First-principles data

## monoclinic indium gallium zinc oxide (P2/m), $\mathrm{O_{i}}$–$\mathrm{Sn_{In}}$ pair, Ga and Zn ordered in rows, charge +1, on the In site with 6 O at 2.15 to 2.21 Å and the O site with 1 Ga at 1.94 Å and 3 In at 2.21 to 2.23 Å, atom: O with 1 O at 1.45 Å, 1 Ga at 1.91 Å and 1 In at 2.18 Å, part of the defect
r²SCAN ΔSCF results
remark: such values missed their lab check
O 1s core-level shift with respect to the site-averaged pristine bulk value: 2.25 eV
O 1s initial-state CLS vs. site-averaged O in the defect-free host: 1.86 eV
screening contribution to the O 1s binding-energy shift vs. the oxygen site average in the pristine crystal: 0.39 eV